monoclinic Bi3 Hf2 Sb3 in Cm by HSE06 => formation energy from the elements -0.22 eV per atom
tetragonal Co2 Pt1 in I4₁/amd, (001) facet, 21.9 Å slab by PBEsol => net spin moment 1.32 μB/atom